Formula & Space group & Method & Result \\
\hline
monoclinic La3CoNi & C2/m, monoclinic & r2SCAN & site moments (Co) 0.19 μB; site moments (Ni) 0.04 μB \\
orthorhombic Ag5Se & Cmmm, orthorhombic & r2SCAN & volume 18 Å³/atom \\
tetragonal Ca4Cu3Am2O8Cl4 & I4/mmm, tetragonal & r²SCAN+U+rVV10 & net magnetic moment 0.0 μB/atom \\
cubic Fe2In2O7 & Fd-3m, cubic & r²SCAN+U & states at the Fermi level 0.15 per eV per atom \\